Sn$_3$MgBa$_2$ (space group Cm) by DFT (r2SCAN) → states at the Fermi level per eV per atom of its element (Ba 5d) 0.11, states at the Fermi level per eV per atom of its element (Sn 5s) 0.020, states at the Fermi level per eV per atom of its element (Sn 5p) 0.087
Ag$_3$Ca (space group Pmmn) by DFT (r2SCAN) → states at the Fermi level per eV per atom of its element (Ca 3d) 0.43, states at the Fermi level per eV per atom of its element (Ag 4d) 0.032
ScTi2Sb (space group Cmcm) by DFT (r2SCAN) → states at the Fermi level per eV per atom of its element (Sc 3d) 1.29, states at the Fermi level per eV per atom of its element (Ti 3d) 0.85, states at the Fermi level per eV per atom of its element (Sb 5s) 0.004, states at the Fermi level per eV per atom of its element (Sb 5p) 0.11
BaMgPtGa2 (space group Imm2) by DFT (r2SCAN) → states at the Fermi level per eV per atom of its element (Ba 5d) 0.47, states at the Fermi level per eV per atom of its element (Pt 5d) 0.25, states at the Fermi level per eV per atom of its element (Ga 4s) 0.052, states at the Fermi level per eV per atom of its element (Ga 4p) 0.49